Calculated properties

Sr6Bi2AsN (No. 14) / DFT-HSE06 / theoretical band-gap energy: 1.00 eV
CaTiIrO6 (P-31c) / DFT-r2SCAN / hole effective mass mh* in the (001) plane: 7.1 m0 / m*h,∥c: 10 m0
Ni4PtAl5 (No. 123) / DFT-r2SCAN / elastic constant C11: 221 GPa / elastic constant C12: 159 GPa / elastic constant C13: 163 GPa / elastic constant C33: 228 GPa / elastic constant C44: 122 GPa / elastic constant C66: 122 GPa
Cs3RbAu2P2 (Pm) / r2SCAN+rVV10 / mean Bader basin volume V_Bader of Cs: 36.0 Å^3 / mean Bader basin volume V_Bader of Rb: 28.7 Å^3 / mean Bader basin volume V_Bader of Au: 30.6 Å^3 / mean Bader basin volume V_Bader of P: 32.9 Å^3
LiAg3F4 (No. 31) / DFT-r2SCAN / EFG Vzz (Li): 0.039 ×10²¹ V/m² / asymmetry parameter of the electric field gradient at Li: 0.82 / unsigned quadrupole coupling constant (QCC) of Li: 0.038 MHz / position of the highest-frequency peak in the lithium NQR spectrum: 0.021 MHz
SrMgAu11 (C2/m) / DFT-r2SCAN / mean Bader basin volume V_Bader of Sr: 18.1 Å^3 / mean Bader basin volume V_Bader of Mg: 5.3 Å^3 / mean Bader basin volume V_Bader of Au: 20.7 Å^3
Ca2RhPt3Si4 (No. 115) / DFT-r2SCAN / elastic constant C11: 214 GPa / elastic constant C12: 98.2 GPa / elastic constant C13: 115 GPa / elastic constant C33: 226 GPa / elastic constant C44: 68.7 GPa / elastic constant C66: 67.2 GPa
Eu3Ga2P4 (No. 15) / DFT-r2SCAN / P 3p electron count per atom (filled states): 3.8 / mean energy of the filled phosphorus 3p states measured from the Fermi level: -3.28 eV